Calculated properties

SrAu<sub>4</sub>ZnIn (I-4m2), neutral antisite gold on the indium sublattice, 28-atom cell by EV93 → mean density of states in a window of roughly ±0.4 eV centred on E<sub>F</sub> 0.330 states/eV per atom